Computed values

Calculations on an O atom (bonded to 2 In and 2 Zn; 3.33 Å from the defect) (the higher in coupling of 2 such) at an O vacancy (charge +2; the missing O was bonded to 2 In and 2 Zn; nearest metals In at 2.2 Å, Zn at 2.5 Å, Zn at 2.5 Å, Zn at 2.9 Å and Zn at 3.2 Å) in amorphous oxide with a metal composition of In:Ga:Zn = 5:1:6 with HSE06 on r2SCAN geometries (remark: such values missed their lab check; a learned potential made the glass; includes a lasting rearrangement of the glass) yield a ¹⁷O quadrupole coupling constant (C_Q) of 3.83 MHz.
With DFT-HSE06, we obtain for an O interstitial (O_i) in cubic yttrium oxide (M_tot = 1 μ_B at q = +1, M_tot = 0 μ_B at q = 0) (remark: from an extrapolated curve; such values missed their lab check) a reorganization energy in charge state +1, from the optimized geometry of charge state 0 of 1.30 eV and a S (q = +1, from the q = 0 geometry) of 42.
Calculations on C on S's site next to C on S's site in 2H-MoS2 (P63/mmc) (2H polytype, at the measured lattice, charge -1, D3h symmetry, atom: one of the defect's two C, with 1 C and 3 Mo as neighbours) with DFT-r2SCAN yield a highest single-atom vibrational wavenumber with all other atoms frozen of 653 cm-1, an Einstein-oscillator wavenumber ν̃_E for one atom vibrating along its second-stiffest axis in an otherwise rigid lattice of 650 cm-1 and an Einstein-oscillator wavenumber ν̃_E for one atom vibrating along its axis of smallest force constant in an otherwise rigid lattice of 583 cm-1.
Calculations on an O atom (bonded to 3 In and 1 Zn at 2.06 to 2.22 Å) in amorphous In-Ga-Zn oxide (In:Ga:Zn = 4:1:1) (defect-free, quenched sample 5) with DFT-r2SCAN (remark: such values missed their lab check; a learned potential made the glass) yield a ¹⁷O quadrupole coupling constant (C_Q) of 2.70 MHz and a quadrupolar asymmetry of 0.79.
Calculations on a single Zn adatom on Pd(100) with RPBE (remark: the same calculation in r2SCAN+rVV10 missed its lab check on metal adatoms; the slab's magnetism may be an artefact) yield an adsorption energy relative to the free atom (negative = bound) of -1.797 eV.
Calculations on the etch step (*Ge)GeCl3 → *GeCl + GeCl2(g) (GeCl2 leaving) on slab of Ge(111) whose top-layer atoms are each capped with one H (1.25 nm² slab model) with HSE06-D3(BJ)//r2SCAN+rVV10 (remark: r2SCAN+rVV10 missed its lab check on desorption) yield a reaction energy for infinitely separated products of 1.28 eV and an energy required to desorb the volatile reaction product of 0.68 eV.
With DFT-r2SCAN, we obtain for a Zn atom (bonded to 5 O; 3.94 Å from the defect) at an O vacancy with one H 4.4 Å away (charge -1; as H on metal; the missing O was bonded to 2 In and 2 Zn; the metals nearest to the vacant site are In at 1.8 Å, In at 2.0 Å, Zn at 2.2 Å, Zn at 3.2 Å and In at 3.5 Å) in amorphous ternary oxide containing indium and zinc in a mole ratio of 2 to 1 (remark: not checked against measurements; a learned potential made the glass; the structure isn't a minimum in HSE06; it may ionize in a larger cell; metals trap two of the electrons, and in HSE06 such forms are almost never as stable as charge +1; without the cell's charged background, about 0.2 eV higher per unit of positive charge; with the core hole its sign may differ) an initial-state Zn 1s core-level binding energy shift relative to the Zn average in the defect-free film of 0.24 eV and an initial-state ΔBE(Zn 1s) vs. the same atom without the defect of 0.03 eV.
With DFT-r2SCAN, we obtain for a Mn substitutional on Sc (Mn_Sc) in ScAl (Pm-3m, no. 221) a net Bader charge of manganese of -0.24 e, a magnetic moment on the Mn atom of 3.73 μ_B, a relaxation volume ΔV_rel of -7.9 Å³, a shortest Mn-Al interatomic distance of 2.76 Å and a shortest Mn-Sc interatomic distance of 3.38 Å.
With HISS, we obtain for Ca on Ga's site next to P on N's site in wurtzite GaN (P63mc) (net spin 0 μB at charge +1 and 1 μB at charge 0, in a metastable form at charge +1) (remark: it has rearranged away from the named sites; a lower electronic state was found; one vibration describes it poorly; such barriers missed their lab check, and real ones can be far lower) a classical electron trapping barrier from configuration-coordinate potential energy curves, defect charge +1 before capture of 0.00 eV and a classical thermal barrier for hole capture from the 1D configuration-coordinate model, starting charge state 0 of 0.45 eV.
With r2SCAN+rVV10, we obtain for the ligand transfer F* + Al(CH3)2(OCH3) → OCH3* + AlF(CH3)2, which hands OCH3 to a top Zn atom (originally bonded to 4 F and 1 O) on surface-fluorinated wurtzite ZnO(10-10), θ(F) = 11.9 nm⁻² (A = 1.34 nm² per surface cell) (remark: other bonds change too; the surface is metastable, as it has a lower form) a zero-point contribution to the reaction energy with reactants and products both at infinite separation of -0.01 eV.
With HSE06-D3(BJ)//r2SCAN+rVV10, we obtain for the reaction O-ZnMe* + H → O-Zn* + CH4 (ligand's removal by a hydrogen atom; following O-H* + ZnMe2 → O-ZnMe* + CH4; the grafted Zn is bonded to one O of the surface) on hydroxylated (101) surface of α-cristobalite SiO2, 4.9 OH nm⁻², all single silanols (lateral cell area of 1.63 nm²) (remark: not checked against measurements) a binding energy before reaction (negative if bound) of 0.00 eV, a reaction energy from separated reactants to separated products of -1.43 eV, a reaction energy to the adsorbed product state, referenced to the separated reactants, before desorption of -1.58 eV and an energy cost of desorbing the gaseous product from the surface of 0.15 eV.
With r2SCAN-D4/SMD//B3LYP-D4, we obtain for the aqueous cleavage of the Al-N bond of AlCl2(H2O)-NHAl(OH)2(H2O) (a cluster model of AlN) by HCl (3 further explicit waters, etchant at 1 mol/L, its parts already together, a path on which the metal first binds the new group) (remark: this method missed its lab check; a structure keeps a stray imaginary mode; the metal has fewer neighbors than in many solids, so may react far more easily than its film; the metal may hold too few waters; ωB97M-V's barriers on metals are below measured ones; forms with a further bridge, which can be much lower, were left out) an overall free-energy barrier ΔG‡ (25 °C, largest climb from the reactants or any earlier minimum) of 84.0 kJ/mol and a log10 of the reaction rate per bond in 1/s from the Eyring equation at 25 °C with the preassociated etchant complex at 1 M of -1.9.
With HSE06 on r2SCAN geometries, we obtain for an O atom (bonded to 1 In, 1 Ga and 2 Zn; 2.83 Å from the defect) at an O vacancy holding one H (charge +1; as H on metal; the missing O was bonded to 3 In and 1 Zn; nearest metals In at 2.0 Å, Zn at 2.0 Å, In at 2.3 Å, In at 2.4 Å and Ga at 3.2 Å) in amorphous In-Ga-Zn oxide (In:Ga:Zn = 2:1:1) (remark: such values missed their lab check; a learned potential made the glass) a ¹⁷O quadrupole coupling constant (C_Q) of 4.17 MHz.
With HISS, we obtain for a N substitutional on O complexed with the O vacancy (N_O–V_O) in β-gallium oxide (at O sites with 4 Ga neighbors (average 2.01 Å) and 3 Ga neighbors (average 1.87 Å), spin moment 1 μB in the 0 charge state and 0 μB in the -1 charge state, with the 0 charge state in a metastable structure) (remark: one charge is never the lowest (negative U)) a generalised configuration coordinate offset ΔQ between the 0 and -1 charge states of 3.51 amu^½ Å and a ΔR_max between charge states 0 and -1 of 0.27 Å.
With r2SCAN on r2SCAN+rVV10 geometries, we obtain for the reaction Si-OH + H2S → Si-SH + H2O of one molecule with one Si-OH bond in amorphous SiO2 network averaging 1/6 OH group per Si atom (model stoichiometry Si36O75H6) (scission of one typical 1.62 Å bond, first shell of attacked Si: 4 O, of departing O: 1 H + 1 Si, O-centered angle involving this bond 114°) (remark: the same calculation in r2SCAN+rVV10 missed its lab check on reaction energies; the glass is a bond-switching model) an E_products − E_reactants (free molecule and empty glass as reactants, byproduct removed to the gas phase) of 0.83 eV.
With DFT-r2SCAN, we obtain for layered hexagonal AlN alloyed with Zn and Ti (16.7% and 16.7% of the cation sublattice, respectively), flat layers imposed (wz (0001) in-plane lattice, ε_∥ = +1%, 1 SQS, Al32Zn8Ti8N48) (remark: not checked against measurements) a total energy relative to the wurtzite-structure film of 268.8 meV per formula unit.
With r2SCAN+rVV10, we obtain for a top Sc atom (originally bonded to 6 F) carrying 1 NMe2 (the surface has 1 F fewer) on ScF3(100) surface at a six-coordinate site (A = 1.62 nm² per surface cell) a Bader net atomic charge (NAC) of Sc of 2.23 e, a total ligand charge by Bader partitioning of -0.58 e, a displacement of the Sc atom away from the surface of -0.29 Å, a shortest bond length between the Sc atom and the surface of 2.01 Å and a residual coordination number of the Sc atom to the surface of 5.
With transition-state theory on PBEsol with r2SCAN+rVV10's prefactor, we obtain for a lone Pt ad-atom on Nb(100) (remark: the same calculation in r2SCAN+rVV10 missed its lab check on barriers) a Γ_hop per path in the easiest direction at 25 °C of 2.4e-11 s⁻¹, a Γ_hop per path in the easiest direction at 100 °C of 9.8e-07 s⁻¹, a Γ_hop per path in the easiest direction at 250 °C of 0.17 s⁻¹ and a Γ_hop per path in the easiest direction at 400 °C of 140 s⁻¹.
Calculations on the etch step CF4(g) → CF3 (on 1 Mg and 1 O) + F (on 1 Mg), with the surface's Mg-O parted (CF4 breaking its C-F bond) on uncovered MgO (100) crystal face (1.41 nm² slab model) with r2SCAN+rVV10 (remark: not checked against measurements) yield a binding energy of the reactant to the surface (negative if bound) of -0.29 eV and an energy change on forming the product from the separated reactants of -0.65 eV.
Calculations on a Si substitutional on Al complexed with a Zr substitutional on Al (Si_Al–Zr_Al) in aluminum nitride (most stable geometry for each charge state) with DFT-r2SCAN (remark: not checked against measurements) yield a lowest principal elastic dipole moment at charge 0 (positive sign: defect expands the lattice) of 4.3 eV, an intermediate principal elastic dipole component, charge 0 (sign convention: positive = expansive) of 10.5 eV and a largest eigenvalue of the defect force-dipole tensor at charge 0 (positive when the defect expands the lattice) of 14.9 eV.
With DFT-r2SCAN, we obtain for an In atom (bonded to 6 O; 3.93 Å from the defect) at an O vacancy with one H 2.3 Å away (charge -1; as H on metal; the missing O was bonded to 1 In and 3 Zn; the metals nearest to the vacant site are In at 1.5 Å, Zn at 1.7 Å, Zn at 1.9 Å, Zn at 2.4 Å and Zn at 3.4 Å) in amorphous In-Zn oxide (In:Zn = 1:1) (remark: such values missed their lab check, which had only other elements; a learned potential made the glass; it may ionize in a larger cell; metals trap two of the electrons, and in HSE06 such forms are almost never as stable as charge +1) a C_Q (e²qQ/h) of ¹¹⁵In of 106 MHz and a quadrupolar asymmetry of 0.88.
Calculations on randomly placed Mg atoms on Al sites in NiAl (Pm-3m) (25.0 per 100 lattice sites, or 50% of the Al sites) with DFT-PBEsol yield a shortest Al–Al distance of 2.84 Å, a closest Al···Mg contact of 2.85 Å, a closest Al···Ni contact of 2.38 Å, a shortest Mg–Mg distance of 2.83 Å, a closest Mg···Ni contact of 2.48 Å and a shortest Ni–Ni distance of 2.60 Å.
With HSE06 on r2SCAN geometries, we obtain for interstitial Co in Si-rich a-SiN:H (13 at.% H) (+1 charge state, average over supercells) (remark: not checked against measurements; the glass is a bond-switching model; an electronic state is unsure) an effective migration barrier over 10 Å, measured from the lowest site of 2.11 eV.
Calculations on a single In adatom on monolayer 1T-PtSe2 with HSE06+D3(BJ)//r2SCAN+rVV10 (remark: the same calculation in r2SCAN+rVV10 missed its lab check on metal adatoms; D3's coefficients switch near this geometry; may depend on the cell and k-mesh) yield an adsorption energy relative to the free atom (negative = bound) of -1.824 eV.
Calculations on an O atom (bonded to 2 In and 3 Zn at 1.96 to 2.46 Å) in amorphous ternary oxide containing indium and zinc in a mole ratio of 1 to 2 (melt-quench model no. 7, without defects) with DFT-r2SCAN (remark: such values missed their lab check; a learned potential made the glass) yield a ¹⁷O quadrupole coupling constant (C_Q) of -2.12 MHz and a quadrupolar asymmetry of 0.64.
Calculations on Si–H bond cleavage in SiH(OH)2-H by F⁻ in aqueous solution (1 M etchant, 3 more waters treated explicitly, associative channel) with LC-ωPBE-D3(BJ)/SMD//B3LYP-D4 (remark: this method missed its lab check; in ωB97M-V/SMD it lies below a neighboring minimum, so is no barrier from that side) yield a ΔG(TS3, H transfer) vs. separated reactants at 25 °C of 57.4 kJ/mol.
Calculations on MgZnO2(Pmc21):Si_Mg 6.25%, 1.3×10²¹ cm⁻³ (neutral dopants arranged periodically in an ordered alloy, fixed undoped r2SCAN cell, without spin-orbit interaction) with TASK on r2SCAN geometries (remark: the same calculation in HSE06 missed its lab check) yield an optical effective mass along a of the undoped host in the rigid-band approximation at the same electron concentration of 0.585 m_0, a m*_opt along b (rigid-band model of the undoped host at the same electron density) of 0.621 m_0 and an electron optical mass parallel to c for the rigid-band host at equal carrier concentration of 0.593 m_0.
Calculations on the reaction Sn(THF)2* + 4 F* → Sn vacancy + SnF4(THF)2(g) at a top Sn atom (originally bonded to 6 F) on SnF4(001) (1.65 nm² cell) with r2SCAN+rVV10 (remark: not checked against measurements; a state may be metastable) yield a desorption energy (E_des) of the etch product of 4.20 eV.
With DFT-r2SCAN, we obtain for ruthenium (Fm-3m, no. 225) (biaxial tension, ε_xx = ε_yy, σ_zz = 0, z ⊥ (110)) an interatomic distance of the Ru-Ru neighbours stretched most by the load at 0% biaxial strain of 2.676 Å, an interatomic distance of the Ru-Ru neighbours stretched most by the load at 0.8% biaxial strain of 2.698 Å and an interatomic distance of the Ru-Ru neighbours stretched most by the load at 2% biaxial strain of 2.730 Å.
Calculations on an In atom (bonded to 5 O; to 6 O without the defect; 3.41 Å from the defect) at interstitial H (charge -1; as a hydroxyl; nearest metals Zn at 2.4 Å, Ga at 2.6 Å, Zn at 2.6 Å, Ga at 2.7 Å and Zn at 2.8 Å) in amorphous oxide with a metal composition of In:Ga:Zn = 1:1:4 with DFT-r2SCAN (remark: such values missed their lab check, which had only other elements; a learned potential made the glass; the structure isn't a minimum in HSE06; it may ionize in a larger cell; metals trap two of the electrons, and in HSE06 such forms are almost never as stable as charge +1; includes a lasting rearrangement of the glass; the sign means little, as η is near 1) yield a C_Q (e²qQ/h) of ¹¹⁵In of 256 MHz and a quadrupolar asymmetry of 0.91.
Calculations on the reaction Zr(cyclo[CCHCHCHCH])* → Zr* + cyclo[CCHCHCHCH]* on Al-terminated D023-ZrAl3(110) with rev-vdW-DF2 (remark: this method missed its lab check) yield a reaction barrier measured from the adsorbed reactant of 2.29 eV.
Calculations on Zr on Ru's site in amorphous Ru72B28 (mean over sites) with DFT-r2SCAN (remark: not checked against measurements; a learned potential made the glass) yield an energy of substitution with Zr and Ru chemical potentials taken from the bulk elements of -1.11 eV.